Computed values

## vitreous La2Si2O7, reaction La-O + H2S → La-SH + H-O of one molecule with one La-O bond, at one 2.41 Å bond picked for a low transition state, with the attacked La bonded to 7 O, and the leaving O to 1 Si and 2 La at angles of 97° and 121° to the bond, with the molecule beside it, before it reacts
r2SCAN+rVV10 results
remark: a learned potential made the glass; other bonds change too
La–O distance (attacked atom to leaving atom): 2.43 angstrom
r(La_attacked–S_molecule): 3.71 angstrom
d(S_molecule–H_transferred): 1.35 angstrom
O(leaving)–H(transferred) distance: 2.34 angstrom

## amorphous La2O3, reaction La-O + NH3 → La-NH2 + H-O of one molecule with one La-O bond, at one 2.55 Å bond picked for a low transition state, with the attacked La bonded to 6 O, and the leaving O to 4 La at angles of 89°, 94° and 122° to the bond, in the product
r2SCAN+rVV10 results
remark: a learned potential made the glass; other bonds change too; the attacked bond doesn't fully break
La–O distance (attacked atom to leaving atom): 2.60 angstrom
r(La_attacked–N_molecule): 2.96 angstrom
d(N_molecule–H_transferred): 1.76 angstrom
O(leaving)–H(transferred) distance: 1.00 angstrom